Simulation summary

When CsGdMgS3 (Cmcm) is calculated with r2SCAN+rVV10, the volume is 28 Å³/atom. When Y₃PdGa₁₂ (P4/mmm) is calculated with r²SCAN, the volume is 18 Å³/atom. When MgTi3N (Cmcm) is calculated with r²SCAN, the volume is 15 Å³/atom. We ran r2SCAN+rVV10 on C₁₀H₁₀CuN₆O₆ (P1̄) and found that its volume is 10 Å³/atom. When GeBrCl (P1̄) is calculated with r2SCAN+rVV10, the volume is 28 Å³/atom. We ran r²SCAN on Fe₂CoCuN (P4/mmm) and found that its volume is 11 Å³/atom. When InNbS2 (P63/mmc) is calculated with r²SCAN, the volume is 21 Å³/atom. We ran r²SCAN on Sc2Mg3In (Fmmm) and found that its volume is 23 Å³/atom. When CaAu3Sn2 (C2/m) is calculated with r²SCAN, the volume is 22 Å³/atom. We ran r²SCAN on Pb₂ScUS₆ (P2₁/c) and found that its volume is 24 Å³/atom. We ran r²SCAN on Ni3CrS4 (P-43m) and found that its volume is 17 Å³/atom. When Ca2IrCdN (P4/mmm) is calculated with r²SCAN, the volume is 20 Å³/atom. We ran r2SCAN+rVV10 on Rb₃PaS₄ (Cmmm) and found that its volume is 31 Å³/atom. When GdB₄ (P4/mbm) is calculated with r²SCAN, the volume is 10 Å³/atom. We ran r²SCAN on Ni₁₅PdAl₄ (P4/mmm) and found that its volume is 11 Å³/atom. We ran r²SCAN on Pd₅InAl₄ (P4/mmm) and found that its volume is 15 Å³/atom. When Sc₃NiIn (P6₃/mmc) is calculated with r²SCAN, the volume is 21 Å³/atom. We ran r2SCAN+rVV10 on Cs₃Rb₃Bi₂ (P3m1) and found that its volume is 53 Å³/atom. When Ag₅AsO₆ (C2/m) is calculated with r²SCAN, the volume is 13 Å³/atom. When C₂₆H₁₈Mn₄N₂₀O₁₀ (P1̄) is calculated with r2SCAN+rVV10, the volume is 10 Å³/atom. We ran r2SCAN+rVV10 on Cs₂NaCmCl₆ (Fm3̄m) and found that its volume is 31 Å³/atom. We ran r2SCAN+rVV10 on KNa₂LiBr₄ (Cmcm) and found that its volume is 27 Å³/atom. When Ca₂InGe (P2₁/m) is calculated with r²SCAN, the volume is 28 Å³/atom. When V₂Pd₈Sb (C2/m) is calculated with r²SCAN, the volume is 15 Å³/atom.